Crystal; Space group; Case; Functional; Result
CaAu3Ni2; P6/mmm; on the lattice of BaAu3Ni2; GGA-PBEsol; "electronic DOS in a window of about ±0.2 eV centered on the Fermi energy 0.648 states/eV per atom; spin polarization near E_F -20.91 %; modulus of rigidity (Hill average) 40.39 GPa; VRH Young's modulus 106.0 GPa; single-crystal elastic constant C11 129.4 GPa; single-crystal elastic constant C12 65.77 GPa"
Cr5NiTe8; P2/m; -; PET-OMat-S (machine-learned potential); lowest q = 0 optical phonon frequency ν_opt (minus sign if imaginary) 43.71 cm^-1